Simulation summary

1. trigonal TiWAlC (P-3m1): PBEsol formation energy per atom -0.4 eV/atom
2. tetragonal LaAuGa$_6$ (P4/mmm): vdW-DF3-opt2 (remark: doubtful: it includes the strain energy of another functional's geometry) formation energy per atom -0.4 eV/atom